Computed values

compound & space group & system & functional & remark & result \\
\hline
C₂H₄N₂S₂ & P2₁/c & 4 GPa & PET-OMat-S+D3(BJ) (machine-learned potential) & - & cell volume per atom 9.9 Å^3/atom \\
Fe₃Ni & P2/m & - & GGA-PBEsol & - & net spin moment 2.04 Bohr magnetons per atom \\
Li8Hg & I4/mmm & - & r²SCAN & doubtful: the k-mesh, or the interpolation on it, may be too coarse & DOS near E_F (about ±0.2 eV) 0.378 states/eV per atom \\
Pr₂Zr₂O₅S₂ & I4/mmm & 5 GPa & HSE06 & - & calculated energy band gap 2.88 eV \\
C₆H₂B₂F₂Se₄ & P-1 & - & r²SCAN+D3(BJ) & - & crystal density 2.930 g/cm3; mean nearest-neighbour distance 1.423 angstrom; lattice parameter along the a axis 4.098 angstrom; cell parameter along the b axis 6.472 angstrom; c-axis length 9.878 angstrom; average distance from the F site to the atoms in its nearest-neighbour shell 1.321 angstrom \\
GeSnSTe & R3m & +3.6% shear strain between [11-20] and [0001] & PET-OMAD-S (machine-learned potential) & - & elastic strain energy 3.156 meV per atom; σ_shear 1.149 GPa \\
Hf₃B₂N & P-3m1 & - & r²SCAN & - & lattice parameter along the a axis 3.313 angstrom; c-axis length 8.276 angstrom; crystal density 12.06 g/cm3; mean nearest-neighbour distance 2.347 angstrom; distance from boron to the closest atom in its first coordination shell 2.373 angstrom; longest B–neighbour distance in the first coordination sphere 2.380 angstrom \\
Ga₂Al₃As₄Sb & Imm2 & - & GGA-PBEsol & - & cell volume per atom 24.0 Å^3/atom \\
C₃H₃N₃S₃ & P-1 & - & HSE12s & - & calculated energy band gap 3.05 eV \\
Sc2ZrAs3 & I4/mmm & - & PET-OMat-S (machine-learned potential) & - & cell volume per atom 20.5 Å^3/atom \\
CoAgAl₂ & Fm-3m & 10 GPa & LDA & - & DOS near E_F (about ±0.2 eV) 0.539 states/eV per atom; Fermi velocity averaged over the Fermi surface 5.490 10⁵ m/s \\
CaMnCl₆ & R-3 & - & GGA-PBEsol & - & Θ_D (elastic) 255.3 K \\